Computed values

With r2SCAN, we obtain for an AgSi3 gate electrode on a-HfO2 (remark: a learned potential made the glass; this method failed a lab check: effective work function on HfO₂) a metal gate effective work function of 3.61 eV.